crystal  method  remark  high-frequency dielectric constant ε∞  static relative permittivity
amorphous B63Ca37 oxynitride with 24% N  r²SCAN+rVV10  a learned potential made the glass  2.96  9.23
amorphous 74.2ZrO₂·12.4Al₂O₃·13.5TiO₂  r²SCAN+rVV10  a learned potential made the glass  4.49  20.6
amorphous Sb33Ge17S50  r²SCAN+rVV10  a learned potential made the glass  10.1  20.5
amorphous 67.5HfO₂·18.3Al₂O₃·7.1SiO₂·7.1TiO₂  r²SCAN+rVV10  a learned potential made the glass  3.90  16.0
a-Si₀.₅La₀.₃₉Zr₀.₁₁O₁.₃₁₃N₀.₃₂₈  r²SCAN+rVV10  a learned potential made the glass  3.74  16.8
amorphous 42.7ZnO·16.7Al₂O₃·16.7In₂O₃·24ZrO₂  r²SCAN+rVV10  a learned potential made the glass  3.89  15.4
amorphous Al60La33Mg7 oxynitride with 21% N  r²SCAN+rVV10  a learned potential made the glass  3.75  15.6
a-Ge₂₄Si₂₆Te₂₆Se₂₄  r²SCAN+rVV10  a learned potential made the glass  9.84  13.8
amorphous 65.4ZnO·13.6In₂O₃·9.9Ga₂O₃·11.1SnO₂  r²SCAN+rVV10  a learned potential made the glass  4.23  13.3
a-Hf₀.₈₇Lu₀.₁₃O₁.₁₅₆N₀.₅₁₉  r²SCAN+rVV10  a learned potential made the glass  5.26  22.5
amorphous Y45Ta24Ti22Sc9 oxide  r²SCAN+rVV10  a learned potential made the glass  4.39  21.7
amorphous 82.4HfO₂·17.6Al₂O₃  r²SCAN+rVV10  a learned potential made the glass  4.01  18.0
amorphous 64.6TiO₂·31.2HfO₂·4.2Ta₂O₅  r²SCAN+rVV10  a learned potential made the glass  5.03  26.4
amorphous 51TiO₂·49BaO  r²SCAN+rVV10  a learned potential made the glass  3.79  15.6
amorphous 55.7Ta₂O₅·33Y₂O₃·11.3TiO₂  r²SCAN+rVV10  a learned potential made the glass  4.30  20.5
a-(HfO₂)₀.₆(ZrO₂)₀.₄  r²SCAN+rVV10  a learned potential made the glass  4.54  22.2